DFT results

Crystal & Symmetry & System & Theory & Result \\
\hline
Mg-La-Y compound MgLaY & I4mm & (100) surface, 9.4 Å thick & HSEsol & work function 2.97 eV \\
Ca-Ir-Rh compound Ca$_{2}$IrRh$_{3}$ & R-3m & substitutional manganese impurity at the iridium site (Mn$_\text{Ir}$), 1/4 substitution & r2SCAN & electronic DOS in a window of about ±0.4 eV centered on the Fermi energy 0.813 states/eV per atom; spin polarisation near the Fermi level -4.02 %; M$_{tot}$ per cell 5.423 Bohr magnetons; largest single-site spin moment (m$_{max}$) 3.936 Bohr magnetons \\